| compound | space group | case | functional | remark | result |
|---|---|---|---|---|---|
| Si(001)-(2×1):H surface with SB steps of the rebonded type, bare only at the reaction site | - | reaction GeH4(g) → GeH3* + H* (dissociative adsorption; GeH3 goes to the Ge atom and H to the Si atom) at two neighbouring rebonded atoms at a step's foot (bare Si and bare Ge), slab model with a 4.73 nm² lateral cell | rev-vdW-DF2//r2SCAN+rVV10 | not checked against measurements | adsorption energy before reaction (negative if bound) -0.55 eV; reaction energy (from the separated reactants to the product) -2.33 eV |
| Al5Mo | No. 167 | randomly placed Al vacancies, 6.2 defects per 100 lattice sites, i.e. 8% of the Al sublattice | PBEsol | many defects may have changed form on relaxing | typical distance from Mo to the nearest Mo 4.79 Å; typical distance from Mo to the nearest Al 2.64 Å; typical distance from Al to the nearest Al 2.66 Å |